Computed values

SevenNet-l3i5 (machine-learned potential) gives TiSi3C4 (Pmm2) (remark: without LO-TO splitting) a maximum zone-center phonon frequency (no LO-TO splitting) of 806 1/cm.

PBEsol predicts that InAl2GaAsBi3 (Pm) (remark: without LO-TO splitting) has a maximum zone-center phonon frequency (no LO-TO splitting) of 303 1/cm.